{"formula": "organosilicate glass (SiCOH) with CH2 as a quarter of its bridges (modelled as Si32C16O48H32)", "case": "one H2O molecule, at one cell's lowest site, centred 2.22 Å from the nearest atom of the undisturbed glass, closest contact H to O 1.92 Å", "xc": "r2SCAN+rVV10", "remark": "not checked against measurements; the glass is a bond-switching model", "energy of solution from the gas phase (negative if energetically favourable) [eV]": -0.57, "zero-point energy (ZPE) contribution to the energy of solution [eV]": 0.09}
{"formula": "Zr", "sg": "P6_3/mmc, No. 194", "case": "substitutional ruthenium atom (Ru_Zr)", "xc": "RPBE on r2SCAN geometries", "remark": "not checked against measurements", "solution energy of Ru relative to bulk Ru [eV]": 0.12}
{"formula": "TaSi2", "sg": "P6_222, No. 180", "case": "zinc-for-silicon substitution (Zn_Si)", "xc": "PBEsol on r2SCAN geometries", "remark": "not checked against measurements", "solution energy of Zn relative to bulk Zn and bulk Si [eV]": 0.81}
{"formula": "TiN", "sg": "Fm-3m, No. 225", "case": "ruthenium-for-titanium substitution (Ru_Ti)", "xc": "PBEsol on r2SCAN geometries", "remark": "not checked against measurements", "solution energy of Ru relative to bulk Ru and bulk Ti [eV]": 5.05}
{"formula": "glassy Nb2O5", "case": "one Ar atom, at one cell's lowest site, centred 2.89 Å from the nearest atom of the undisturbed glass, closest contact Ar to O 2.95 Å", "xc": "PBE0-D3(BJ) on r2SCAN+rVV10 geometries", "remark": "not checked against measurements; a learned potential made the glass", "energy of solution from the gas phase (negative if energetically favourable) [eV]": -0.11}
{"formula": "excess Pb atom in non-crystalline InGaZnO4", "case": "charge +4, Fermi level at mid-gap, mean over cells' lowest sites", "xc": "PBEsol on r2SCAN geometries", "remark": "not checked against measurements; a learned potential made the glass", "solution energy referenced to bulk Pb [eV]": -0.77, "incorporation energy relative to an isolated Pb atom [eV]": -4.12}
{"formula": "TiAl3", "sg": "I4/mmm, No. 139", "case": "lithium-for-titanium substitution (Li_Ti), rich limits set by the pure elements or spontaneous vacancies, ignoring other compounds", "xc": "DFT-r2SCAN", "remark": "not checked against measurements", "heat of solution of bulk lithium at the Ti-rich limit [eV]": 1.70, "heat of solution of bulk lithium at the Al-rich limit [eV]": -0.03}
{"formula": "Mo", "sg": "Im-3m", "case": "interstitial O, most stable site, O next to 6 Mo, O taken from O2 gas", "xc": "DFT-r2SCAN", "remark": "this method missed its lab check on heats of solution", "dissolution energy neglecting zero-point vibrations [eV]": -0.22, "zero-point-corrected energy of solution ΔE_sol [eV]": -0.21}
{"formula": "amorphous ZrO2", "case": "one N2 molecule, at one cell's lowest site, centred 2.06 Å from the nearest atom of the undisturbed glass, closest contact N to O 2.41 Å", "xc": "PBE0-D3(BJ) on r2SCAN+rVV10 geometries", "remark": "not checked against measurements; a learned potential made the glass; bonds of the glass change; for the intact gas, which may also react with the glass", "energy of solution from the gas phase (negative if energetically favourable) [eV]": 1.13}
{"formula": "Si44N62H26 model of a-SiN:H with 20% hydrogen content", "case": "one Kr atom, at one cell's lowest site, centred 2.78 Å from the nearest atom of the undisturbed glass, closest contact Kr to H 2.79 Å", "xc": "r2SCAN+rVV10", "remark": "not checked against measurements; the glass is a bond-switching model", "energy of solution from the gas phase (negative if energetically favourable) [eV]": -0.40, "zero-point energy (ZPE) contribution to the energy of solution [eV]": 0.01}
{"formula": "excess Ir atom in non-crystalline HfO2", "case": "charge -1, Fermi level at mid-gap, mean over cells' lowest sites", "xc": "PBEsol on r2SCAN geometries", "remark": "not checked against measurements; a learned potential made the glass; the glass settled further in some cells", "solution energy referenced to bulk Ir [eV]": 3.80, "incorporation energy relative to an isolated Ir atom [eV]": -4.58}
{"formula": "added Cu atom in organosilicate glass (SiCOH), methyl-to-silicon ratio 2:3", "case": "charge -1, Fermi level at mid-gap, mean over cells' lowest sites", "xc": "HSE06 on r2SCAN geometries", "remark": "not checked against measurements; the glass is a bond-switching model", "incorporation energy relative to an isolated Cu atom [eV]": 1.13}